Calculated properties

the aqueous cleavage of the Mo-O bond of MoO2(OH)-OMoO2OH (a cluster model of MoO3) by acid hydrolysis with H3O⁺, 1 further explicit water, etchant at 1 mol/L, hydrolysis by PBE0-D3(BJ)/SMD//B3LYP-D4 (remark: this method missed its lab check; rough, as its top isn't a saddle; the metal has fewer neighbors than in many solids, so may react far more easily than its film; the metal may hold too few waters; with so few waters the barrier may be far off; ωB97M-V's barriers on metals are below measured ones; forms with a further bridge, which can be much lower, were left out) → free energy of activation ΔG_act (25 °C, max. rise from reactants or any prior minimum) 56.1 kJ mol⁻¹, decadic logarithm of the Eyring–Polanyi rate per bond in s⁻¹ at 25 °C with etchant at 1 mol dm⁻³ 3.0
ligand elimination from Mo((CH3)3CN)2Cl2* to Mo((CH3)3CN)Cl2* + (CH3)3CN* on the B-covered (24.0 per nm²) (110) face of molybdenum, surface cell area 1.75 nm² by RPBE//rev-vdW-DF2 (remark: the barrier may be far too high, as the path may not begin at the reactant's lowest pose; the search may have missed a lower arrangement of the layer) → ETS relative to the gas-phase reactant 1.09 eV
amorphous phase of In-Ga-Zn-O with 2:3:1 cation stoichiometry, O atom (neighbours Ga at 1.88 Å (which has 5 O), Ga at 1.88 Å (4 O), In at 2.15 Å (6 O), Zn at 2.33 Å (5 O)), quenched structure 6, no defects by LAK ΔSCF on r²SCAN geometries (remark: not checked against measurements; a learned potential made the glass) → ΔBE(O 1s) relative to the O mean in the defect-free film 0.68 eV
α-cristobalite SiO2(101) surface with 4.9 single silanol groups per nm², band of the Si-O stretch of OH bonded to Hf and Si (mixed with the torsion of OH bonded to Si; 2 modes per cell) at the reacting site before the step Hf-O-H* + Zr(NMe2)4 → Hf-O-Zr(NMe2)3* + HNMe2 (earlier: HfCl4 binds at O-H and loses Cl as HCl, then H2O replaces the grafted group's Cl with OH, releasing HCl (three times)), cell area 1.6 nm² by rev-vdW-DF2 (remark: not checked against measurements) → integrated IR absorption intensity per cell, polarised along the surface normal 41 km/mol
interstitial hydrogen in amorphous indium yttrium oxide (In:Y = 5:1) by HSE06 (relaxed in HSE06) (remark: a learned potential made the glass; not checked against measurements; the RPA puts such levels lower in energy) → width (standard deviation) of the distribution of (+1/-1) transition levels over sites (charge -1 limited to the hydride form) 0.26 eV
Si3N4 on the polar faces of GaN, N atom (bonded to 2 Si at 1.63 to 1.65 Å with an angle of 118°; 2.8 Å from the defect's centre; 3.5 Å into the amorphous Si3N4 from the interface at the Ga face (0001) of GaN) at an N vacancy (charge 0; spin moment 1 μB; 5.1 Å into the amorphous Si3N4 from the interface at the Ga face (0001) of GaN) in a stack by PBEsol ΔSCF on HSE06 geometries (remark: atoms' shifts narrowly missed their lab check; one small model of the interface; the mean of any spin-split line; includes a wider rearrangement of the stack; atoms move off their sites; a lower structure may be missing) → defect-induced shift in the N 1s binding energy of the same atom -1.92 eV
unfunctionalized NiAl(110), ordered monolayer of the carboxylic acid C12H24O3 (R-COOH → RCOO* + ½ H2, R = 11-hydroxyundecyl), coverage 4.33 molecules nm⁻², 1 per surface cell by r²SCAN+rVV10 on rev-vdW-DF2 geometries (remark: this kind of calculation missed its lab check; such changes were mostly too negative) → work function shift relative to the uncoated surface -1.71 eV
gaseous SbCl2(OiPr)⁻, doublet, anion of: dichloro(isopropoxo)antimony by ωB97X-D3(BJ) → charge on the Sb atom from Hirshfeld population analysis (HPA) 0.26 e, Hirshfeld partial charge on each chlorine atom -0.46 e, Hirshfeld partial charge of the isopropoxo ligand -0.33 e, Hirshfeld spin density on Sb 0.82, spin population (Hirshfeld) of each chlorine atom 0.05, OiPr spin population (Hirshfeld) 0.07
reaction Rh(acac)(CO)2* + O* → Rh(CO)2* + CH3C(O)2CHC(CH3)O* on Rh(100), acac: acetylacetonate by harmonic transition-state theory on rev-vdW-DF2 (remark: this method missed its lab check on barriers; only an estimate, as no saddle converged) → log10 of the forward reaction rate per site in s⁻¹ at unit coverages and 200 °C -14.8, log10 of the forward reaction rate per site in s⁻¹ at unit coverages and 300 °C -9.9, log10 of the forward reaction rate per site in s⁻¹ at unit coverages and 400 °C -6.5, log10 of the backward rate constant in site⁻¹ s⁻¹ at 300 °C and unit coverages -3.1
gas-phase protolysis InCp + CH3C(O)OH → In(CH3C(O)O) + CpH by r²SCAN-D4//ωB97X-D3(BJ) (remark: the same calculation in ωB97M-V missed its lab check on activation energies) → enthalpy of the singlet transition state relative to the separated reactants at 298 K 30.3 kJ mol⁻¹
reaction SiH2I2* → SiH2I* + I* on Si-terminated NiSi2(111) precovered with 5.2 CH2CHCH2 per nm², surface cell area 1.15 nm² by harmonic transition-state theory on RPBE//rev-vdW-DF2 (remark: the surface itself rearranges; the layer has a lower arrangement that the search missed; the barrier may be too high, as the path starts above the reactants' lowest state; the layer rearranges into a higher form than its reference, and a lower one may exist; the search may have missed a lower arrangement of the layer; only an estimate, as no saddle converged; the reactant is unbound in this method, so this means little) → log10 of the rate constant of the forward reaction in s⁻¹ at 200 °C -16.1, log10 of the rate constant of the forward reaction in s⁻¹ at 300 °C -11.1, log10 of the rate constant of the forward reaction in s⁻¹ at 400 °C -7.6
clean Al(111) surface, C atom (in C11H10Co2O5; bonded to O and Co; one of 5 alike) of the adsorbed product of the step CCTBA → CO* + C11H10Co2O5* (CCTBA dissociates at its Co-C bond), coverage 0.91 × 10¹⁴ cm⁻² by r²SCAN ΔSCF on r²SCAN+rVV10 geometries (remark: its lab check passed, but had no case like this; the product may have lower forms) → C 1s core-level binding energy relative to EF (calibrated against one experimental peak) 286.59 eV
V_O defect in amorphous In-Mg oxide, In/Mg = 5/1 by HSE06 (remark: a learned potential made the glass; probably too shallow; leaves out levels buried in the valence band; some of its traps are shallow in r2SCAN, and may ionise in a larger cell) → SD over sites of the filled KS defect level, q = 0 0.35 eV
zincblende ZnO with 8.33% Co cation substitution, fully relaxed Zn44Co4O48 supercell, one special quasi-random structure by r²SCAN+rVV10 (remark: not checked against measurements; an electronic state is unsure) → lattice constant a 4.539 Å
O-vacancy defect near the interface of an amorphous La2O3 film on amorphous HfO2, interface 2, depth 0.4 Å into a-La2O3, CN(Hf) = 1, CN(La) = 3 by HSE06 (remark: one site in one model; shallow levels aren't counted; the defect moves or rebonds away from this site; a lower structure may be missing) → energetically favored charge state with the Fermi level at the top of the valence band of amorphous La2O3 2 e, stable charge state with the Fermi level at the conduction band minimum of a-La2O3 0.00 e
a-Al2O3 between two TaN(001) contacts (4.8 extra O/nm²), Al atom (bonded to 5 O at 1.75 to 1.99 Å; bonded to the added O; 3.8 Å into the amorphous Al2O3 from the electrode's outer plane) at interstitial O (2.0 Å into the amorphous Al2O3 from the electrode's outer plane) in a stack by PBEsol ΔSCF on r²SCAN geometries (remark: atoms' shifts narrowly missed their lab check; one small model of the interface; the stack has a lower, rebuilt form; includes a wider rearrangement of the stack; atoms move off their sites; the frozen core made Al's shifts 12% off in test molecules) → defect-induced shift in the Al 2p binding energy of the same atom -0.68 eV, initial-state contribution to the Al 2p core-level shift relative to the same atom without the defect -0.70 eV, final-state relaxation contribution to the Al 2p BE shift vs. the same atom with no defect 0.02 eV
NO on P's site in free-standing monolayer phosphorene by r²SCAN+rVV10+SOC (remark: such values missed their lab check) → acceptor ionization energy (0/-1) 1.57 eV, (0/-1) charge transition level below the CBM -0.54 eV, (0/-1) charge transition level relative to the vacuum level -3.62 eV
V_O defect in amorphous In-Si-Zn oxide, In/Si/Zn = 3/1/2, Fermi level at the conduction band edge, relative to ½O2 by HISS (remark: a learned potential made the glass; not checked against measurements; some of its traps are shallow in r2SCAN, and may ionise in a larger cell) → standard deviation of the formation energy over sites, charge state 0 0.75 eV
S on N's site with added H near the interface of Al2O3 on GaN(0001), depth 4.1 Å in the GaN, Ga-polar (0001) face against Al2O3, interface 1 by TASK (remark: one site in one model; its depth differs with its charge; the same calculation in HSE06 missed its lab check) → Et − Ev (+2/0), GaN 2.36 eV
clean, dimerized Si0.5Ge0.5(100) with p(2x2) dimer buckling, O atom (in CO; bonded to C) of reacted Mo(CO)6 (split into C5MoO5 (on Ge and Si) and CO (on Si)), coverage 0.82 × 10¹⁴ cm⁻² by r²SCAN ΔSCF on r²SCAN+rVV10 geometries (remark: its lab check passed, but had no case like this; one random arrangement of the alloy; other products may be lower; less sure, as electrons probably drifted into a level that the hole pulls down) → BE(O 1s) relative to E_vac of the surface prior to adsorption (single-line experimental calibration) 538.31 eV
β-silicon carbide, V_{C}–P_{Si} complex, 3C polytype, charge 0, spin 1/2, about Cs symmetry, nucleus: Si with 3 C at 1.88 to 1.98 Å, 3.03 Å from the atom with the most spin, mean of 2 alike by PBEsol on HSE06 geometries (remark: another electronic state than HSE06's; the isotropic part lacks core polarization) → isotropic hyperfine interaction with the ²⁹Si nucleus -1.04 MHz, anisotropic ²⁹Si hyperfine constant b (A∥ = a + 2b) -2.03 MHz
C [Fd-3m], Al on C's site next to Ge on C's site, in its lowest form at each charge by HSE06 (remark: the pair may not be bound) → (0/-1) charge transition level above the VBM at -1.5% hydrostatic volume change 3.199 eV, (0/-1) charge transition level above the VBM at +1.5% hydrostatic volume change 3.059 eV, defect level (0/-1) above Ev with -2% biaxial strain in the (001) plane, in the energetically preferred orientation 3.165 eV, defect level (0/-1) above Ev with +2% biaxial strain in the (001) plane, in the energetically preferred orientation 2.732 eV, CTL (0/-1) from the valence band edge at -1% strain, [110] uniaxial loading, most favourable orientation 3.196 eV, CTL (0/-1) from the valence band edge at +1% strain, [110] uniaxial loading, most favourable orientation 3.098 eV
amorphous phase of In-Ga-Zn-O with 1:2:1 cation stoichiometry, O atom (bonded to 1 In, 1 Ga and 1 Zn; 3.29 Å from the defect) at an O vacancy holding one H (charge -1; as H on metal; the missing O was bonded to 1 In, 1 Ga and 1 Zn; nearest metals Ga at 1.6 Å, Zn at 1.7 Å, In at 2.5 Å, Zn at 3.2 Å and Ga at 3.2 Å) by HSE06 on r²SCAN geometries (remark: such values missed their lab check; a learned potential made the glass; metals trap two of the electrons, and in HSE06 such forms are almost never as stable as charge +1) → C_Q (e²qQ/h) of ¹⁷O 5.67 MHz
OsAl [Pm-3m], freestanding 1.95-nm-thick (100)-oriented thin film, thickness 13 atomic layers, two Al-terminated surfaces, T = 300 K, I ∥ [011] by PBEsol + non-self-consistent spin-orbit coupling on rescaled r²SCAN geometries (remark: not checked against measurements) → ballistic conductance per unit width for a Fermi level shift of -0.2 eV 26.0 G₀/nm, ballistic conductance per unit width for a Fermi level shift of -0.1 eV 25.4 G₀/nm, ballistic conductance per unit width for a Fermi level shift of +0.1 eV 22.1 G₀/nm, ballistic conductance per unit width for a Fermi level shift of +0.2 eV 20.1 G₀/nm
amorphous In-Ga oxide (In:Ga = 3:1), O atom (of a hydroxyl; neighbours In at 2.08 Å (which has 5 O), In at 2.24 Å (6 O); H at 0.990 Å; 0.99 Å from the defect) at interstitial H (charge -1; as a hydroxyl; nearest metals In at 2.6 Å, In at 2.6 Å, In at 3.0 Å, In at 3.0 Å and Ga at 3.2 Å) by HSE06 on r²SCAN geometries (remark: such values missed their lab check; a learned potential made the glass; it may ionize in a larger cell; metals trap two of the electrons, and in HSE06 such forms are almost never as stable as charge +1; includes a lasting rearrangement of the glass) → C_Q (e²qQ/h) of ¹⁷O 6.67 MHz, quadrupolar asymmetry parameter ηQ 0.43
pristine CoSi2(111) terminated by a complete Si–Co–Si triple layer, surface Co atom (bonded to 7 Si, and to Ti of the adsorbate; 0.7 Å below the adsorbate-free surface's top heavy atom) beside intact adsorbed Ti(OMe)4, coverage 0.91 × 10¹⁴ cm⁻² by RPBE ΔSCF on r²SCAN+rVV10 geometries (remark: its lab check passed, but had no case like this; its calibration, in a metal, may not carry over) → Co 2p3/2 core-level binding energy relative to EF (calibrated against one experimental peak) 778.88 eV
gaseous AlH2(NEtMe2), name: (ethyldimethylamine)dihydridoaluminium by binary-encounter-Bethe (BEB) theory on G0W0 levels//ωB97X-D3(BJ) (remark: not checked against measurements) → electron-impact TICS at 50 eV 18.1 Å², electron-impact TICS at 70 eV 18.7 Å², electron-impact TICS at 100 eV 17.7 Å², electron-impact TICS at 200 eV 13.6 Å², electron-impact TICS at 500 eV 7.81 Å², electron-impact TICS at 1000 eV 4.69 Å²
HfO2 (Pca2₁) doped with Ce at 12.5% of the cation sublattice, Hf28Ce4O64 SQS (one configuration), (001) film strained biaxially by 0%, collective polarization reversal with role reversal of polar and spacer layers by r2SCAN (remark: the same calculation in r2SCAN+rVV10 missed its lab check; real films switch at far lower fields) → intrinsic coercive field from the maximum slope of the switching path, forward 13.6 MV/cm, Ec (intrinsic, max. path slope, backward) 13.1 MV/cm
bare Au(111) surface, ordered monolayer of the alkyne C12H5F17 (R-C≡CH → RCC* + ½ H2, R = 1H,1H,2H,2H-perfluorodecyl), coverage 3.43 molecules nm⁻², 1 per surface cell by r²SCAN+rVV10 on rev-vdW-DF2 geometries (remark: not checked against measurements; without the herringbone reconstruction) → per-molecule reaction energy ΔEr (from the uncoated surface and gaseous reactant, ΔEr < 0 favorable) -0.89 eV, work function of the bare surface 5.28 eV
TiC [Fm-3m], interstitial I, I takes a site of C and pushes that atom out, under 1 bar of I2, if no compound forms by PBEsol on rescaled r²SCAN geometries (remark: not checked against measurements; the small cell strains the interstitial, raising its energy) → log10 of the equilibrium concentration of dissolved I in atoms per host atom at 100 °C -126.2, log10 of the equilibrium concentration of dissolved I in atoms per host atom at 400 °C -71.9, log10 of the equilibrium concentration of dissolved I in atoms per host atom at 800 °C -46.7
a single Cu adatom at a B step (with a triangular microfacet) of Mg(0001) by transition-state theory on RPBE with r²SCAN+rVV10's prefactor (remark: the same calculation in r2SCAN+rVV10 missed its lab check on barriers; the adatom is metastable, as it's lower once it enters or rearranges the surface) → step-edge diffusion hop rate per path along the lower side of the step at 25 °C 3.6e+08 s⁻¹, step-edge diffusion hop rate per path along the lower side of the step at 100 °C 2.1e+09 s⁻¹, step-edge diffusion hop rate per path along the lower side of the step at 250 °C 1.5e+10 s⁻¹, step-edge diffusion hop rate per path along the lower side of the step at 400 °C 4.6e+10 s⁻¹
gaseous Si(OMe)3(OPh), name: trimethoxy(phenoxy)silane by binary-encounter-Bethe (BEB) theory on G0W0 levels//ωB97X-D3(BJ) (remark: not checked against measurements) → electron-impact TICS at 70 eV 32.0 Å², electron-impact TICS at 100 eV 31.6 Å², electron-impact TICS at 200 eV 25.6 Å², electron-impact TICS at 500 eV 15.3 Å², electron-impact TICS at 1000 eV 9.34 Å²